{"compound": "magnesium silver platinum antimonide (Mg4AgPt3Sb4)", "space_group": "P-43m, #215", "method": "r²SCAN-L", "calculated energy band gap [eV]": 0.00}